| formula | case | functional | remark | Ru–H bond length [Å] | shortest Ru–Ru bond length [Å] | longest Ru–Ru bond length [Å] | Ru–S bond length to the adsorbate [Å] |
|---|---|---|---|---|---|---|---|
| Ru(0001) (clean surface) | surface Ru atom (bonded to H and 9 Ru, and to S of the adsorbate; 0.1 Å above the adsorbate-free surface's top heavy atom) beside reacted HexSH (split into C6H13S (on Ru) and H (on Ru)), coverage 0.99 × 10¹⁴ cm⁻² | r2SCAN+rVV10 | other products may be lower | 1.83 | 2.62 | 2.78 | 2.30 |